Simulation summary

oxygen vacancy with 2 incorporated hydrogen atoms near the interface of amorphous Al2O3 on amorphous InGa3Zn2O8, distance from interface 1 into the amorphous InGa3Zn2O8: 2.6 Å; HSE (remark: one site in one model; includes a wider rearrangement of the stack; a lower structure may be missing; the passivant doesn't stay bonded at the defect; an unsure charge correction; its depth differs with its charge; not checked against measurements); binding energy (positive if bound) relative to 2 separate atoms of interstitial H 5.5 Å into the amorphous InGa3Zn2O8, Fermi level at the VBM of amorphous InGa3Zn2O8: -0.53 eV; E_bind (>0 if bound) with respect to 2 separate H_i at 5.5 Å inside a-InGa3Zn2O8, E_F at the a-InGa3Zn2O8 mid-gap: -0.53 eV
diamond cubic Si (Fd-3m), As on Si's site next to interstitial Si, in its lowest form at each charge; HSE (remark: the pair may not be bound); ΔE_form at ε_vol = -1.5% (hydrostatic), q = +3, E_F at VBM: 149 meV; ΔE_form at ε_vol = +1.5% (hydrostatic), q = +3, E_F at VBM: -145 meV; change in defect formation energy at -2% biaxial strain in the (001) plane, most favorable orientation, charge state +3, Fermi level at the VBM: 497 meV; E_form(ε = -1%) − E_form(ε = 0), uniaxial σ ∥ [110], q = +3, E_F = E_V, lowest-energy orientation: 267 meV; E_form(ε = +1%) − E_form(ε = 0), uniaxial σ ∥ [110], q = +3, E_F = E_V, lowest-energy orientation: 56 meV
Si2CN4 (Aea2), interstitial Al; r²SCAN with HSE06 band edges (remark: a lower state may be missing; a charge may not be stable; an unsure finite-size correction; the carriers may be the host's own; the host's gap may be too narrow); ε(3-/4-) − E_v: 5.64 eV; E_c − ε(3-/4-): 0.13 eV
rs-GaN with 50 cation% Sc, zero external stress, random alloy modelled by one Ga24Sc24N48 SQS; DFT-LDA (remark: the same calculation in r2SCAN+rVV10 missed its lab check); E − E_wz: 68.1 meV per formula unit
the gas-phase reaction SiF3(OCH2CF3) → SiF3 + OCH2CF3; r²SCAN-D4//PBE0-D3(BJ) (remark: not checked against measurements); enthalpy of bond dissociation at 298 K: 488.9 kJ/mol
bare m-HfO2(-111) surface, surface Hf atom (bonded to 6 O, and to Cl of the adsorbate; 1.2 Å below the adsorbate-free surface's top heavy atom; one of 5 alike) beside reacted Si2Cl6 (split into Cl4Si2 (on Hf and O) and 2 × Cl (on Hf)), surface concentration Γ = 0.76 nm⁻²; HSE06 ΔSCF on r²SCAN+rVV10 geometries (remark: its lab check passed, but had no case like this; its calibration, in a metal, may not carry over; other products may be lower; less sure for a transition metal in a compound); binding energy E_b of the hafnium 4f7/2 level with respect to the vacuum level of the surface without adsorbates (calibrated to one measured line): 21.71 eV
amorphous-phase InGaZnO4, In atom (bonded to 6 O; 3.97 Å from the defect) at an O vacancy holding one H (charge -1; as H on metal; the missing O was bonded to 2 Ga and 1 Zn; nearest metals Ga at 1.9 Å, Zn at 2.5 Å, Ga at 2.9 Å, Ga at 3.1 Å and In at 3.6 Å); HSE06 on r²SCAN geometries (remark: such values missed their lab check, which had only other elements; a learned potential made the glass; metals trap two of the electrons, and in HSE06 such forms are almost never as stable as charge +1; includes a lasting rearrangement of the glass); ¹¹⁵In C_Q: 203 MHz
abstraction reaction RhCl(PF3)2 + H → Rh(PF3)2 + HCl in the gas phase; PBE0-D3(BJ)//ωB97X-D3(BJ) (remark: the same calculation in ωB97M-V missed its lab check on transition metals' reaction enthalpies); enthalpy of reaction at 298 K: -69.5 kJ/mol